Formula; Space group; Case; Theory; Remark; Result
La2PdSi3; Fmmm; neutral Si-on-Pd antisite, 24-atom cell; HISS; -; mean density of states in a window of roughly ±0.4 eV centred on E_F 0.282 states/eV per atom
Fe3Co4Si; I4/mmm; neutral point defect V_Co, 32-atom host supercell; r²SCAN+rVV10; -; "mean density of states in a window of roughly ±0.4 eV centred on E_F 0.307 states/eV per atom; electron spin polarization in an energy window around E_F -4.60 %; total spin magnetic moment of the cell 60.36 Bohr magnetons; largest on-site spin moment 3.166 Bohr magnetons"
SnHgMg2S3Te; Imm2; -; LDA; -; mean density of states in a window of roughly ±0.4 eV centred on E_F 0.141 states/eV per atom
Zr3Ti3Sn2Si; P-62m; point defect Sb_Sn, 16.7% Sb doping; r²SCAN+D3(BJ)-ATM; -; mean density of states in a window of roughly ±0.4 eV centred on E_F 0.527 states/eV per atom
BaLaTe2; P4/mmm; neutral point defect V_La, 32-atom host supercell; r²SCAN; doubtful; mean density of states in a window of roughly ±0.4 eV centred on E_F 0.397 states/eV per atom
BaMg6AgAu3; Amm2; -; vdW-DF3-opt1; -; mean density of states in a window of roughly ±0.4 eV centred on E_F 0.498 states/eV per atom
Mg4Rh3Ni; R-3m; point defect Zn_Mg (next to 3 Ni and 5 Rh), 1 in every 16 substituted; r²SCAN; -; mean density of states in a window of roughly ±0.4 eV centred on E_F 0.511 states/eV per atom
NiGa2O4; I41/amd; -; BEEF-vdW; -; "mean density of states in a window of roughly ±0.4 eV centred on E_F 0.435 states/eV per atom; electron spin polarization in an energy window around E_F -99.99 %; largest on-site spin moment 1.558 Bohr magnetons"
Pd3In7; Im-3m; -; vdW-DF2; -; mean density of states in a window of roughly ±0.4 eV centred on E_F 0.339 states/eV per atom
Zr2ZnSi; C2; point defect Hf_Zr (next to 3 Si and 4 Zn), 1 in every 14 substituted; HSEsol; -; mean density of states in a window of roughly ±0.4 eV centred on E_F 0.461 states/eV per atom
MgRh2In; Fm-3m; point defect Ag_Mg, 25% Ag doping; r²SCAN; -; mean density of states in a window of roughly ±0.4 eV centred on E_F 0.485 states/eV per atom
Ba4LaO5; I4; -; vdW-DF3-opt2; -; mean density of states in a window of roughly ±0.4 eV centred on E_F 0.216 states/eV per atom
InTe; Fm-3m; -; optB88-vdW; -; mean density of states in a window of roughly ±0.4 eV centred on E_F 0.491 states/eV per atom
delta-Pd2Al3; P-3m1; -; MS-PBEl; -; mean density of states in a window of roughly ±0.4 eV centred on E_F 0.235 states/eV per atom
Sr2CuZn7; C222; -; vdW-DF-cx; -; mean density of states in a window of roughly ±0.4 eV centred on E_F 0.498 states/eV per atom
CaMnRhP2; I-4m2; neutral point defect O_i, 25-atom host supercell; PBEsol; -; mean density of states in a window of roughly ±0.4 eV centred on E_F 0.482 states/eV per atom
NbAgIn2; P4/mmm; neutral point defect Nb_i, 32-atom host supercell; rev-vdW-DF2; -; mean density of states in a window of roughly ±0.4 eV centred on E_F 0.517 states/eV per atom
Nb5Te4; I4/m; point defect Sc_Nb (7-fold site), 1 in every 15 substituted; PBEsol; -; mean density of states in a window of roughly ±0.4 eV centred on E_F 0.594 states/eV per atom
Ir3Ni; P4/mmm; neutral point defect V_Ni, 32-atom host supercell; r²SCAN+SOC; -; mean density of states in a window of roughly ±0.4 eV centred on E_F 1.045 states/eV per atom
CoPtNiSi6; P3m1; neutral point defect V_Ni, 36-atom host supercell; PBEsol; -; mean density of states in a window of roughly ±0.4 eV centred on E_F 0.251 states/eV per atom
ZrWGe; Pnma; -; r²SCAN; -; mean density of states in a window of roughly ±0.4 eV centred on E_F 0.389 states/eV per atom
TiW7; P-4m2; point defect Hf_W (site 2 of 3), 1 in every 28 substituted; r²SCAN; -; mean density of states in a window of roughly ±0.4 eV centred on E_F 0.660 states/eV per atom
ZrTaSn2S8; P2/m; In substituting for Sn (site 2 of 2), 1 in 4; LDA; doubtful: the average over energy may be far from the value at the Fermi level itself, and can even change the other way; mean density of states in a window of roughly ±0.4 eV centred on E_F 0.368 states/eV per atom
MoAs2; C2/m; point defect Se_Mo, 1 in every 12 substituted; r²SCAN; -; mean density of states in a window of roughly ±0.4 eV centred on E_F 0.383 states/eV per atom